Calculated properties

Compound  Case  Theory  Remark  ΔE_ads, reactive, from the gas phase (exothermic < 0) [eV]
SiH(NMe2)3 adsorbed on fluorinated rutile TiO2(110), with 5.2 terminal F and 5.2 bridging F per nm²  coverage 0.87 per nm², reacted: SiC6H19N3F (with F from the surface, unbound), 1 Si-H bond opened and 1 N-H bond formed  r2SCAN+rVV10  not checked against measurements; electrons probably enter the slab's conduction band, so it's sensitive to the cell and method; depends on the slab's thickness; the surface is metastable, as it has a lower form; other products may be lower  -3.38
NO on Si(111) terminated by one Cl atom per surface Si atom  coverage 0.87 per nm², reacted: its N on 2 Si, its O on 1 Si, inserted into a surface bond, and in the surface 1 Si-Si bond opened  HSE06-D3//r2SCAN+rVV10  not checked against measurements; other products may be lower  0.08
CO adsorbed on GaN(10-10), with one NH2 on each top Ga and one H on each top N  coverage 1.01 per nm², reacted: CH2NO (with NH2 from the surface, on Ga)  RPBE-D3//r2SCAN+rVV10  not checked against measurements; other products may be lower  -0.45
Sn(NMe2)4 adsorbed on aminated monoclinic HfO2(001), with 3.8 bridging NH2 and 3.8 bridging OH per nm²  coverage 0.95 per nm², reacted: SnC8H25N4 (with H from the surface, on Hf and N)  ωB97M-V//r2SCAN+rVV10  not checked against measurements; the surface is metastable, as it has a lower form; other products may be lower  -1.62
Si₂Cl₆ on bare, buckled-dimer Si₀.₅Ge₀.₅(100) with p(2×2) periodicity  coverage 0.82 per nm², reacted: split into Si2Cl5 (on Ge) and Cl (on Si), 1 Si-Cl bond opened  rev-vdW-DF2//r2SCAN+rVV10  the same calculation in r2SCAN+rVV10 missed its lab check; one random arrangement of the alloy; other products may be lower  -2.18